Compound; Symmetry; System; Method; Remark; Result
wurtzite InN; P63mc; +3% biaxial strain in the (0001) plane; GFN1-xTB (tight binding); -; "energy relative to the unstrained cell 12.43 meV/atom; mean in-plane stress, positive in tension 3.695 GPa"
cubic cesium lead trifluoride; -; +0.75% biaxial strain in the (001) plane; DFT (PBE); -; "energy relative to the unstrained cell 0.430 meV/atom; mean in-plane stress, positive in tension 0.653 GPa"
monoclinic CrPtO2; C2/m; +2% biaxial strain in the (010) plane; CHGNet 0.3.0 (machine-learned potential); doubtful; "energy relative to the unstrained cell 5.559 meV/atom; mean in-plane stress, positive in tension 3.687 GPa"
monoclinic LiBi8InTe14; P2/m; -4.5% uniaxial strain along [010], other dimensions held; PBE+D3(BJ); -; "energy relative to the unstrained cell 16.40 meV/atom; uniaxial stress, positive in tension -3.601 GPa"
rhombohedral Ti4HfCN4; R3m; -1% uniaxial strain along [11-20]; PET-MAD-S 1.6 (machine-learned potential); -; "energy relative to the unstrained cell 1.231 meV/atom; uniaxial stress, positive in tension -3.880 GPa"
cubic ordered BaZr0.5Ti0.5O3; Fm-3m; -1.2% uniaxial strain along [001]; DFT (PBEsol); -; "energy relative to the unstrained cell 1.772 meV/atom; uniaxial stress, positive in tension -3.442 GPa"
PtNi2Cu4; R3m; +2% uniaxial strain along [0001]; EAM (force field); -; "energy relative to the unstrained cell 3.077 meV/atom; uniaxial stress, positive in tension 4.090 GPa"
CsRbSnI6; F-43m; +0.75% biaxial strain in the (111) plane; PET-OMat-S (machine-learned potential); -; "energy relative to the unstrained cell 0.271 meV/atom; mean in-plane stress, positive in tension 0.107 GPa"
orthorhombic BaPbHf2O6; Pmm2; +1.6% uniaxial strain along [001]; SCAN; -; "energy relative to the unstrained cell 2.122 meV/atom; uniaxial stress, positive in tension 2.850 GPa"
trigonal Ga2AlP3; P3m1; -1% biaxial strain in the (11-20) plane; GFN1-xTB (tight binding); -; "energy relative to the unstrained cell 1.940 meV/atom; mean in-plane stress, positive in tension -1.425 GPa"
monoclinic CdZn2SSe2; Cm; +1% uniaxial strain along [100], other dimensions held; Stillinger-Weber (force field); -; "energy relative to the unstrained cell 0.893 meV/atom; uniaxial stress, positive in tension 1.224 GPa"
orthorhombic MnFe2; Fmmm; +1.5% shear strain between [001] and [100]; MEAM (force field); -; "energy relative to the unstrained cell 0.750 meV/atom; shear stress 1.347 GPa"
monoclinic AgInCl4; C2/m; +1.5% biaxial strain in the (100) plane, other dimensions held; PBE+D3(BJ); -; "energy relative to the unstrained cell 1.825 meV/atom; mean in-plane stress, positive in tension 0.917 GPa"
orthorhombic TiSO5; Pnma; +1.5% shear strain between [100] and [001]; PET-OMAD-S+D3(BJ) (machine-learned potential); -; "energy relative to the unstrained cell -0.212 meV/atom; shear stress -0.127 GPa"
tetragonal TiCo2Al; P4/mmm; -3% uniaxial strain along [001]; SevenNet-0 (machine-learned potential); -; "energy relative to the unstrained cell 2.485 meV/atom; uniaxial stress, positive in tension -2.054 GPa"
cubic LAO; -; -3% uniaxial strain along [110]; PBE+D4; -; "energy relative to the unstrained cell 11.59 meV/atom; uniaxial stress, positive in tension -11.38 GPa"
orthorhombic hafnium orthosilicate (HfSiO4); Cmmm; -2% biaxial strain in the (001) plane; PET-OMAD-S (machine-learned potential); -; "energy relative to the unstrained cell 12.38 meV/atom; mean in-plane stress, positive in tension -10.03 GPa"
tetragonal ordered TiTa0.5Nb0.5Ru2; P4/mmm; +2% uniaxial strain along [110]; DFT (r2SCAN); -; "energy relative to the unstrained cell 3.365 meV/atom; uniaxial stress, positive in tension 3.161 GPa"
alpha-GeTe; R3m; -1.6% biaxial strain in the (11-20) plane; DFT (r2SCAN); -; "energy relative to the unstrained cell 4.069 meV/atom; mean in-plane stress, positive in tension -1.364 GPa"
Hf3SiO8; Immm; -2.25% biaxial strain in the (100) plane; PET-OMat-S (machine-learned potential); -; "energy relative to the unstrained cell 14.10 meV/atom; mean in-plane stress, positive in tension -8.954 GPa"
rhombohedral ZnTlGaO4; R3m; +2.25% biaxial strain in the (10-10) plane, other dimensions held; PET-MAD-S 1.6+D3(BJ) (machine-learned potential); -; "energy relative to the unstrained cell 13.37 meV/atom; mean in-plane stress, positive in tension 7.455 GPa"
trigonal TiNbW2Co8; P3m1; +2.25% biaxial strain in the (11-20) plane; PET-OMat-S (machine-learned potential); -; "energy relative to the unstrained cell 13.78 meV/atom; mean in-plane stress, positive in tension 7.534 GPa"
monoclinic HfTa3C4; C2/m; +1% biaxial strain in the (100) plane; PET-OMat-S (machine-learned potential); -; "energy relative to the unstrained cell 3.911 meV/atom; mean in-plane stress, positive in tension 5.317 GPa"
beta-GaS; P63/mmc; +1.5% biaxial strain in the (0001) plane; PBE+D3(BJ); -; "energy relative to the unstrained cell 3.616 meV/atom; mean in-plane stress, positive in tension 1.899 GPa"
CdZn3S3Se; R3m; +1% biaxial strain in the (0001) plane; DFT (PBEsol); -; "energy relative to the unstrained cell 1.594 meV/atom; mean in-plane stress, positive in tension 1.337 GPa"
tetragonal ordered Al0.625Ga0.375N; P-4; -3.6% biaxial strain in the (100) plane, other dimensions held; PBE+D4; -; "energy relative to the unstrained cell 40.24 meV/atom; mean in-plane stress, positive in tension -17.87 GPa"
CuAu-I ordered InGaAs2; P-4m2; -1.5% biaxial strain in the (001) plane; DFT (PBEsol); -; "energy relative to the unstrained cell 3.370 meV/atom; mean in-plane stress, positive in tension -1.409 GPa"
FeCo2NiB4; Amm2; +1.2% uniaxial strain along [001]; PET-OMat-S (machine-learned potential); -; "energy relative to the unstrained cell 1.327 meV/atom; uniaxial stress, positive in tension 4.356 GPa"
α-cesium chloride; -; +1% biaxial strain in the (111) plane, other dimensions held; PW91; -; "energy relative to the unstrained cell 0.068 meV/atom; mean in-plane stress, positive in tension 0.314 GPa"
rhombohedral perovskite cesium germanium trichloride; -; +1.5% biaxial strain in the (0001) plane; SevenNet-l3i5 (machine-learned potential); -; "energy relative to the unstrained cell 0.826 meV/atom; mean in-plane stress, positive in tension 0.252 GPa"
MoNbTi2O8; C2/m; -3% biaxial strain in the (010) plane; SevenNet-0 (machine-learned potential); -; "energy relative to the unstrained cell 19.18 meV/atom; mean in-plane stress, positive in tension -8.982 GPa"
orthorhombic ordered Ta5Ge2.5Si0.5; Fmm2; -1.2% biaxial strain in the (001) plane; MACE-MPA-0 (machine-learned potential); -; "energy relative to the unstrained cell 6.423 meV/atom; mean in-plane stress, positive in tension -5.311 GPa"